First-principles data

compound	space group	case	functional	remark	result
the aqueous cleavage of the Si-O bond of Si(CH3)(OH)2-OSi(OH)3 (a cluster model of a low-k organosilicate) by HF with H3O⁺	-	3 further explicit waters, etchant at 1 mol/L, its parts already together, associative path	PBE0-D3(BJ)/SMD//B3LYP-D4	this method missed its lab check; the change with temperature is unreliable	log10 of the Eyring rate per bond in s⁻¹ (80 °C, 1 mol/L of preassociated etchant) 2.7
SiO2 (amorphous, ordinary density, from bond switching)	-	one H2O molecule, static structure, most stable location in one simulation box, center-to-nearest-atom distance in undisturbed glass: 2.62 Å, shortest contact: H···O 2.00 Å	r2SCAN+rVV10	the glass is a bond-switching model	Bader charge of the molecule -0.02 e; longest bond length in the molecule 0.970 Å; largest displacement of an atom of the glass 0.22 Å; strain energy of the glass 0.09 eV
clean Si(100)-p(2×2) with buckled dimers	-	band of the C-H stretch of CH2 bonded to C and N (the higher in wavenumber of 2 such; 2 modes per cell) at the reacting site after the step Hf(NEtMe)4 → Hf(NEtMe)3* + NEtMe*, 1.2 nm² per periodic cell	GGA-PBEsol	the product may have lower forms	harmonic wavenumber (intensity-weighted mean) 2947 cm-1
gaseous SF4Cl	-	name: chlorotetrafluorosulfur	r2SCAN-D4//ωB97X-D3(BJ)	not checked against measurements	vertical ionization energy 10.87 eV; vertical electron affinity 2.81 eV; anion vertical detachment energy 4.74 eV
bixbyite indium(III) oxide	Ia-3	Er on the In site, C2-symmetric In site, neutral, 1e20 defects/cm³	HSE06 (partly with r2SCAN force constants) + T-matrix and Boltzmann transport	the same calculation in r2SCAN missed its lab check	reduction of the lattice thermal conductivity at 300 K 4.0 %; added thermal resistivity at 300 K 3.3 m K/kW
amorphous phase of InGaZnO4 (270 K/ps quench)	-	Ga atom (neighbours O at 1.86, 1.89, 1.89 and 1.92 Å; H at 1.80 Å; nearest metal Zn at 2.97 Å; 1.8 Å from the defect) at interstitial H (charge -1; as H on metal; nearest metals Ga at 1.8 Å, Zn at 1.8 Å, Zn at 2.0 Å, Ga at 2.7 Å and In at 3.5 Å)	r2SCAN meta-GGA	not checked against measurements; a learned potential made the glass; usually not the lowest form at this charge; without the cell's charged background, about 0.2 eV higher per unit of positive charge; with the core hole its sign may differ	initial-state Ga 1s binding-energy shift (relative to its element's mean in the defect-free film) -0.17 eV; initial-state Ga 1s binding-energy shift (relative to the same atom without the defect) -0.26 eV
amorphous ternary oxide containing indium and gallium in a mole ratio of 2 to 1	-	Ga atom (bonded to 4 O; to 5 O without the defect; 3.17 Å from the defect) at an O vacancy (charge +2; the missing O was bonded to 3 In and 1 Ga; nearest metals Ga at 2.1 Å, In at 2.4 Å, In at 2.6 Å, Ga at 3.2 Å and In at 3.3 Å)	HSE06 on r2SCAN geometries	such values missed their lab check; a learned potential made the glass	quadrupole coupling C_Q of ⁷¹Ga 31.5 MHz
amorphous form of HfOF2	-	reaction Hf* + F* + HBr(g) → HfBr* + HF(g) at a top Hf atom (originally bonded to 6 F), 1.39 nm² slab cell	HSE06-D3(BJ)//r2SCAN+rVV10	not checked against measurements; one site of one small amorphous model	reaction energy of the ligand's uptake 0.15 eV
reaction Al(C2H5)2(Cp)* → Al(C2H5)(Cp)* + C2H5* on Al/Rh-terminated RhAl(110)	-	-	r2SCAN+rVV10//rev-vdW-DF2	this method puts whole depositions too far uphill	reaction energy (each species adsorbed separately) -0.06 eV
freestanding anatase-phase (I41/amd) TiO2 nanosheet with (001) faces and 6 cation layers	-	3 adsorbed H2O per face in a 2×2 cell (57 Å²)	one-shot HSE06 on r2SCAN+rVV10 orbitals and geometries	this method missed its lab check; sensitive to the arrangement of H; the k-mesh can miss a band edge	ionisation energy (from the bulk band edge, mean of both faces) 7.83 eV
aluminum incorporated at one Si lattice site 1.9 Å beneath the PtSi(011) surface (Si-terminated)	-	c > a > b cell setting	BEEF-vdW on rescaled rev-vdW-DF2 geometries	the same calculation in rev-vdW-DF2 missed its lab check on pure metals	substitution energy (Al taken from solid Al, Si returned to solid Si) -0.56 eV; segregation energy (from the like site 5.1 Å deep, negative if this site is favored) 0.26 eV
gas-phase reaction ZnCl(hfac) → ZnCl + hfac	-	hfac: hexafluoroacetylacetonato	PBE0-D3(BJ)	-	Zn-O distance to the leaving ligand in the reactant 1.933 Å; total Wiberg-Mayer bond order to the leaving ligand 0.41; Bader charge on the leaving ligand in the reactant -0.68 e; electronic dissociation energy to unrelaxed fragments 448 kJ/mol